Computed values

an isolated pair of neutral Al and Si atoms, lowest electronic state found, the interaction energy over the bare nuclei's repulsion
functional: scalar-relativistic r2SCAN
remark: not checked against measurements
ratio of the interatomic potential to the unscreened nuclear Coulomb repulsion at 0.4 Å: 0.135
ratio of the interatomic potential to the unscreened nuclear Coulomb repulsion at 0.45 Å: 0.117
ratio of the interatomic potential to the unscreened nuclear Coulomb repulsion at 0.5 Å: 0.101
ratio of the interatomic potential to the unscreened nuclear Coulomb repulsion at 0.6 Å: 0.0685
ratio of the interatomic potential to the unscreened nuclear Coulomb repulsion at 0.7 Å: 0.0471
ratio of the interatomic potential to the unscreened nuclear Coulomb repulsion at 0.8 Å: 0.0335

I + Au system (two neutral atoms in free space), state: lowest found, ratio: interaction energy / unscreened nuclear repulsion energy
functional: scalar-relativistic r2SCAN
remark: not checked against measurements
ratio of the interatomic potential to the unscreened nuclear Coulomb repulsion at 0.9 Å: 0.00821
ratio of the interatomic potential to the unscreened nuclear Coulomb repulsion at 1 Å: 0.00577
ratio of the interatomic potential to the unscreened nuclear Coulomb repulsion at 1.1 Å: 0.00402
ratio of the interatomic potential to the unscreened nuclear Coulomb repulsion at 1.2 Å: 0.00279
ratio of the interatomic potential to the unscreened nuclear Coulomb repulsion at 1.3 Å: 0.00192
ratio of the interatomic potential to the unscreened nuclear Coulomb repulsion at 1.4 Å: 0.00132

In + Bi system (two neutral atoms in free space), state: lowest found, ratio: interaction energy / unscreened nuclear repulsion energy
functional: scalar-relativistic r2SCAN
remark: not checked against measurements
ratio of the interatomic potential to the unscreened nuclear Coulomb repulsion at 0.4 Å: 0.0604
ratio of the interatomic potential to the unscreened nuclear Coulomb repulsion at 0.45 Å: 0.0477
ratio of the interatomic potential to the unscreened nuclear Coulomb repulsion at 0.5 Å: 0.0386
ratio of the interatomic potential to the unscreened nuclear Coulomb repulsion at 0.6 Å: 0.0262
ratio of the interatomic potential to the unscreened nuclear Coulomb repulsion at 0.7 Å: 0.0178
ratio of the interatomic potential to the unscreened nuclear Coulomb repulsion at 0.8 Å: 0.0122

an isolated pair of neutral Mn and Au atoms, lowest electronic state found, the interaction energy over the bare nuclei's repulsion
functional: scalar-relativistic r2SCAN
remark: not checked against measurements
ratio of the interatomic potential to the unscreened nuclear Coulomb repulsion at 0.3 Å: 0.114
ratio of the interatomic potential to the unscreened nuclear Coulomb repulsion at 0.35 Å: 0.0884
ratio of the interatomic potential to the unscreened nuclear Coulomb repulsion at 0.4 Å: 0.0686
ratio of the interatomic potential to the unscreened nuclear Coulomb repulsion at 0.45 Å: 0.0542
ratio of the interatomic potential to the unscreened nuclear Coulomb repulsion at 0.5 Å: 0.0435
ratio of the interatomic potential to the unscreened nuclear Coulomb repulsion at 0.6 Å: 0.0283

Al + Ta system (two neutral atoms in free space), state: lowest found, ratio: interaction energy / unscreened nuclear repulsion energy
functional: scalar-relativistic r2SCAN
remark: not checked against measurements; lacks spin-orbit coupling, which matters here
ratio of the interatomic potential to the unscreened nuclear Coulomb repulsion at 0.9 Å: 0.0116
ratio of the interatomic potential to the unscreened nuclear Coulomb repulsion at 1 Å: 0.00836
ratio of the interatomic potential to the unscreened nuclear Coulomb repulsion at 1.1 Å: 0.00593
ratio of the interatomic potential to the unscreened nuclear Coulomb repulsion at 1.2 Å: 0.00419
ratio of the interatomic potential to the unscreened nuclear Coulomb repulsion at 1.3 Å: 0.00294
ratio of the interatomic potential to the unscreened nuclear Coulomb repulsion at 1.4 Å: 0.00206

Na + Tc system (two neutral atoms in free space), state: lowest found, ratio: interaction energy / unscreened nuclear repulsion energy
functional: scalar-relativistic r2SCAN
remark: not checked against measurements; r2SCAN's free Tc atom has a configuration that isn't the lowest in CCSD(T)
ratio of the interatomic potential to the unscreened nuclear Coulomb repulsion at 0.8 Å: 0.0225
ratio of the interatomic potential to the unscreened nuclear Coulomb repulsion at 0.9 Å: 0.0166
ratio of the interatomic potential to the unscreened nuclear Coulomb repulsion at 1 Å: 0.0122
ratio of the interatomic potential to the unscreened nuclear Coulomb repulsion at 1.1 Å: 0.00894
ratio of the interatomic potential to the unscreened nuclear Coulomb repulsion at 1.2 Å: 0.00651
ratio of the interatomic potential to the unscreened nuclear Coulomb repulsion at 1.3 Å: 0.00467

an isolated pair of neutral Cd and Ta atoms, lowest electronic state found, the interaction energy over the bare nuclei's repulsion
functional: scalar-relativistic r2SCAN
remark: not checked against measurements
ratio of the interatomic potential to the unscreened nuclear Coulomb repulsion at 0.4 Å: 0.0622
ratio of the interatomic potential to the unscreened nuclear Coulomb repulsion at 0.45 Å: 0.0482
ratio of the interatomic potential to the unscreened nuclear Coulomb repulsion at 0.5 Å: 0.0379
ratio of the interatomic potential to the unscreened nuclear Coulomb repulsion at 0.6 Å: 0.0245
ratio of the interatomic potential to the unscreened nuclear Coulomb repulsion at 0.7 Å: 0.0164
ratio of the interatomic potential to the unscreened nuclear Coulomb repulsion at 0.8 Å: 0.0109

B + O system (two neutral atoms in free space), state: lowest found, ratio: interaction energy / unscreened nuclear repulsion energy
functional: scalar-relativistic r2SCAN
remark: not checked against measurements
ratio of the interatomic potential to the unscreened nuclear Coulomb repulsion at 0.05 Å: 0.726
ratio of the interatomic potential to the unscreened nuclear Coulomb repulsion at 0.07 Å: 0.653
ratio of the interatomic potential to the unscreened nuclear Coulomb repulsion at 0.1 Å: 0.563
ratio of the interatomic potential to the unscreened nuclear Coulomb repulsion at 0.125 Å: 0.499
ratio of the interatomic potential to the unscreened nuclear Coulomb repulsion at 0.15 Å: 0.441
ratio of the interatomic potential to the unscreened nuclear Coulomb repulsion at 0.2 Å: 0.345

H + Zn system (two neutral atoms in free space), state: lowest found, ratio: interaction energy / unscreened nuclear repulsion energy
functional: scalar-relativistic r2SCAN
remark: not checked against measurements
ratio of the interatomic potential to the unscreened nuclear Coulomb repulsion at 0.25 Å: 0.236
ratio of the interatomic potential to the unscreened nuclear Coulomb repulsion at 0.3 Å: 0.182
ratio of the interatomic potential to the unscreened nuclear Coulomb repulsion at 0.35 Å: 0.142
ratio of the interatomic potential to the unscreened nuclear Coulomb repulsion at 0.4 Å: 0.112
ratio of the interatomic potential to the unscreened nuclear Coulomb repulsion at 0.45 Å: 0.0901
ratio of the interatomic potential to the unscreened nuclear Coulomb repulsion at 0.5 Å: 0.0735

Nb + Au system (two neutral atoms in free space), state: lowest found, ratio: interaction energy / unscreened nuclear repulsion energy
functional: scalar-relativistic r2SCAN
remark: not checked against measurements
ratio of the interatomic potential to the unscreened nuclear Coulomb repulsion at 0.35 Å: 0.0814
ratio of the interatomic potential to the unscreened nuclear Coulomb repulsion at 0.4 Å: 0.0640
ratio of the interatomic potential to the unscreened nuclear Coulomb repulsion at 0.45 Å: 0.0502
ratio of the interatomic potential to the unscreened nuclear Coulomb repulsion at 0.5 Å: 0.0396
ratio of the interatomic potential to the unscreened nuclear Coulomb repulsion at 0.6 Å: 0.0259
ratio of the interatomic potential to the unscreened nuclear Coulomb repulsion at 0.7 Å: 0.0175

Mo + Te system (two neutral atoms in free space), state: lowest found, ratio: interaction energy / unscreened nuclear repulsion energy
functional: scalar-relativistic r2SCAN
remark: not checked against measurements
ratio of the interatomic potential to the unscreened nuclear Coulomb repulsion at 0.35 Å: 0.0945
ratio of the interatomic potential to the unscreened nuclear Coulomb repulsion at 0.4 Å: 0.0742
ratio of the interatomic potential to the unscreened nuclear Coulomb repulsion at 0.45 Å: 0.0600
ratio of the interatomic potential to the unscreened nuclear Coulomb repulsion at 0.5 Å: 0.0496
ratio of the interatomic potential to the unscreened nuclear Coulomb repulsion at 0.6 Å: 0.0342
ratio of the interatomic potential to the unscreened nuclear Coulomb repulsion at 0.7 Å: 0.0231

Al + La system (two neutral atoms in free space), state: lowest found, ratio: interaction energy / unscreened nuclear repulsion energy
functional: scalar-relativistic r2SCAN
remark: not checked against measurements; r2SCAN's free La atom has a configuration that isn't the lowest in CCSD(T)
ratio of the interatomic potential to the unscreened nuclear Coulomb repulsion at 1.5 Å: 0.00297
ratio of the interatomic potential to the unscreened nuclear Coulomb repulsion at 1.6 Å: 0.00207
ratio of the interatomic potential to the unscreened nuclear Coulomb repulsion at 1.8 Å: 0.000918
ratio of the interatomic potential to the unscreened nuclear Coulomb repulsion at 2 Å: 0.000286
ratio of the interatomic potential to the unscreened nuclear Coulomb repulsion at 2.2 Å: -5.28e-05
ratio of the interatomic potential to the unscreened nuclear Coulomb repulsion at 2.4 Å: -0.000256